Computed values

compound; space group; system; method; remark; surface energy [J/m2]
orthorhombic tritantalum pentanitride; Cmcm; (001)-oriented surface, 5.2 Å thick layer; LDA; doubtful: it includes the strain energy of another functional's geometry; 2.33